Computed values

| Crystal | System | Theory | Remark | Zero-point correction to the transition-state energy (relative to the free gas and the empty glass) [eV] |
|---|---|---|---|---|
| amorphous La2Si2O7 | reaction Si-O + HF → Si-F + H-O of one molecule with one Si-O bond, at one 1.61 Å bond picked as typical, with the attacked Si bonded to 4 O, and the leaving O to 1 Si and 3 La at angles of 94°, 96° and 145° to the bond | r2SCAN+rVV10 | a learned potential made the glass; other bonds change too; rough, as the saddle's unstable mode wasn't resolved; the attacked bond doesn't fully break | 0.06 |